DFT results

Q: What does r2SCAN+rVV10 give for pyridine adsorbed on hydroxylated α-Al2O3(1-102), with 4.1 terminal OH and 4.1 bridging OH per nm² (adsorbed as the whole molecule, 0.82 per square nanometre)?
A: The net Bader charge of the adsorbate is 0.00 e and the change in vacuum level on adsorption is -0.73 eV.

Q: What does r²SCAN give for an In atom (bonded to 6 O; to 5 O without the defect; 3.57 Å from the defect) at an O vacancy with one H 2.6 Å away (charge -1; as H on metal; the missing O was bonded to 2 In and 2 Zn; the metals nearest to the vacant site are Zn at 1.6 Å, In at 1.9 Å, In at 2.1 Å, Zn at 2.5 Å and Zn at 3.5 Å) in amorphous In-Ga-Zn oxide (In:Ga:Zn = 2:1:1) (remark: such values missed their lab check, which had only other elements; a learned potential made the glass; metals trap two of the electrons, and in HSE06 such forms are almost never as stable as charge +1; the sign means little, as η is near 1)?
A: The indium-115 quadrupolar coupling C_Q is 124 MHz and the quadrupolar asymmetry is 0.94.

Q: What does HSE06 on r2SCAN geometries give for an O atom (bonded to 1 In and 2 Ga; 2.74 Å from the defect) at an O vacancy holding two H (charge +2; as one H on metal and a hydroxyl; the missing O was bonded to 3 Ga and 1 Zn; nearest metals Ga at 1.8 Å, Ga at 2.0 Å, Ga at 2.4 Å, Zn at 2.7 Å and Ga at 3.5 Å) in amorphous In-Ga-Zn oxide (In:Ga:Zn = 1:4:1) (remark: such values missed their lab check; a learned potential made the glass)?
A: The ¹⁷O C_Q is 4.00 MHz.

Task: estimate the LDA on r2SCAN+rVV10 geometries result for a freestanding (110)-oriented nonpolar Pbcn ZrO₂ thin film with a thickness of 4 cation layers (planes indexed using lattice constants 5.0, 5.6, 5.2 Å, after adsorption of 2 H₂O on each face of the 39 Å² cell) (remark: the same calculation in r2SCAN+rVV10 missed its lab check; the Pbcn crystal isn't quite a minimum; the bare film is only metastable; it may have no barrier to the lower form; only metastable).
Answer: E_ads per H₂O on the clean slab (negative if exothermic) -1.983 eV